Crystal, Space group, Method, Remark, Lattice parameter a [Å], Length of lattice vector c [Å], Density ρ [g/cm3], ⟨d_NN⟩ [Å], Minimum first-shell distance around Co [Å], Longest Co–X distance (X = first-shell neighbor) [Å]
CoMn, R-3m, GGA-PBEsol, doubtful, 2.413, 11.96, 9.403, 2.413, 2.413, 2.432